Calculated properties

With SevenNet-l3i5+D3(BJ) (machine-learned potential), we obtain for ScGaIn2O6 (space group P-3m1) (2 + 2 superlattice) an E_form of -2.17 eV atom⁻¹. With rev-vdW-DF2, we obtain for Pb2Sn2TeSSe2 (space group P4/mmm) (3 + 3 superlattice) an E_form of -0.51 eV atom⁻¹. Calculations on H2Cd2O2BrCl (space group P3m1, no. 156) (2:2 superlattice) with DFT-PBEsol yield an E_form of -1.11 eV atom⁻¹. Calculations on a nanosheet of WSTe with DFT-PBE (remark: doubtful: it includes the strain energy of another functional's geometry) yield an E_form of -0.34 eV atom⁻¹. Calculations on AlB2N3 (space group P3m1, no. 156) with DFT (LDA) (remark: doubtful: it includes the strain energy of another functional's geometry) yield an E_form of -1.25 eV atom⁻¹. Calculations on antiperovskite Ti3InC (space group Pm-3m) with DFT (r2SCAN) (remark: doubtful: it includes the strain energy of another functional's geometry) yield an E_form of -0.67 eV atom⁻¹. With rev-vdW-DF2, we obtain for a sheet of MoS2 (remark: doubtful: it includes the strain energy of another functional's geometry) an E_form of -0.97 eV atom⁻¹. With revPBE, we obtain for ordered W0.5Mo0.5Ni3 (space group P-6m2, no. 187) (remark: doubtful: it includes the strain energy of another functional's geometry) an E_form of -0.04 eV atom⁻¹. With DFT-PBE, we obtain for TiGaAl2Sb2As2 (space group Pmm2, no. 25) (4:4 superlattice) an E_form of -0.17 eV atom⁻¹. With DFT (r2SCAN), we obtain for Pb2HfTiN4 (space group Pmc21, no. 26) (2:2 superlattice) an E_form of -0.80 eV atom⁻¹. Calculations on ordered Ga0.75Al0.25Sb (space group Amm2, no. 38) with PET-MAD-S 1.6 (machine-learned potential) yield an E_form of -0.24 eV atom⁻¹. With revPBE, we obtain for Al4SbAsBi2 (space group P-4m2) (1 + 1 superlattice) (remark: doubtful: it includes the strain energy of another functional's geometry) an E_form of -0.10 eV atom⁻¹. Calculations on KTlTeCl6 (space group R-3m, no. 166) (2:2 superlattice) with DFT (LDA) yield an E_form of -1.21 eV atom⁻¹. With optB86b-vdW, we obtain for a sheet of HfSe2 (remark: doubtful: it includes the strain energy of another functional's geometry) an E_form of -1.09 eV atom⁻¹. With SevenNet-l3i5 (machine-learned potential), we obtain for ordered AlAs0.5Sb0.5 (space group R3m, no. 160) an E_form of -0.30 eV atom⁻¹. With rVV10, we obtain for PtPdSe4 (space group P2/m, no. 10) (remark: doubtful: it includes the strain energy of another functional's geometry) an E_form of -0.26 eV atom⁻¹.